r2SCAN ΔSCF on r2SCAN+rVV10 geometries run on hydroxylated α-Al2O3(0001), with 15.3 bridging OH per nm², surface Al atom (bonded to 5 O, and to N of the adsorbate; 1.2 Å below the adsorbate-free surface's top heavy atom) beside the adsorbed product of the step OH* + aniline → NHPh* + H2O, coverage 0.73 per nm² (remark: the product may have lower forms) finished: core-level Al 2p3/2 binding-energy shift (relative to the substrate's own line) = 0.19 eV, initial-state part of the Al 2p3/2 shift (relative to the substrate's own line) = 0.20 eV, final-state (screening) part of the Al 2p3/2 shift (relative to the substrate's own line) = -0.01 eV